DFT results

| compound | symmetry | system | method | result |
|---|---|---|---|---|
| monoclinic HfO2 | P21/c | Lu on Hf's site next to Si on Hf's site, charge -1, C1 symmetry | HSE06 at r2SCAN's lattice | mean separation of the defect's silicon atom from 3 neighbouring oxygen atoms 1.659 Å |
| monoclinic zirconia | - | silicon-on-zirconium substitution complexed with a fluorine-on-oxygen substitution, q = -1, 4-coordinate O site, point group C1 | r2SCAN | mean separation of the defect's silicon atom from 3 neighbouring oxygen atoms 1.762 Å; mean separation of the defect's fluorine atom from 2 neighbouring zirconium atoms 2.196 Å; total magnetic moment (spin contribution) 0 μ_B |
| theta-alumina | C2/m, #12 | silicon-on-aluminum substitution complexed with a hafnium-on-aluminum substitution, q = -1, point group Cs | RPBE at r2SCAN's lattice | mean separation of the defect's silicon atom from 3 neighbouring oxygen atoms 1.734 Å |